First-principles data

formula; case; theory; remark; result
H-saturated Si(100)-2×1 (two H per dimer, one on each Si); reaction Si-H* + AlMe2Cl → Si-AlMeCl* + CH4 (ligand exchange on a hydrogen-ended surface), simulation box cross-sectional area: 1.18 nm2; HSE06-D3(BJ)//r2SCAN+rVV10 with a CCSD(T) cluster correction; not checked against measurements; "activation energy Ea measured from the adsorbed state 1.42 eV; transition-state energy relative to the separated reactants 0.78 eV; reverse activation energy relative to the adsorbed products 1.66 eV; overall activation energy (maximum energy increase from any state to any later state, including desorption) 1.42 eV"
a-SiO₂ with a surface OH coverage of 4.1 per nm²; "reaction BuCCH → C6H10(HO)* (in which the surface's Si-O bond parts, with what it took from the surface in brackets; BuCCH = 1-hexyne), 1.45 nm² of surface per supercell"; r2SCAN+rVV10; "this method missed its lab check on barriers; one patch of a glass that a learned potential made; the slab has a lower form"; "activation barrier relative to the adsorbed state 2.42 eV; transition-state energy relative to the separated reactants 1.46 eV"
(0001)-oriented β-Si₃N₄ surface functionalized with chlorine at 6.0 atoms/nm² and NH at 6.0 groups/nm²; reaction aniline → NHPh* + H* (by N-H scission, opening one of the surface's Si-N bonds), 1.50 nm² of surface per supercell; ωB97M-V//r2SCAN+rVV10; "r2SCAN+rVV10 missed its lab check on barriers; a higher saddle may lie on the way"; "activation barrier relative to the adsorbed state 2.81 eV; transition-state energy relative to the separated reactants 2.35 eV"
H-covered Si(001)-2×1; reaction SiH3(g) + H* → SiH4(g) (abstraction by a radical) at a surface Ge atom next to Ge, 2.36 nm² cell; HSE06-D3(BJ)//r2SCAN+rVV10 with a CCSD(T) cluster correction; r2SCAN+rVV10 missed its lab check on barriers; "Ea from the adsorbed state 0.39 eV; transition-state energy relative to the separated reactants 0.10 eV; reverse activation energy from the adsorbed products 1.21 eV; overall activation energy, largest rise from any state to a later one, with desorption included 0.39 eV"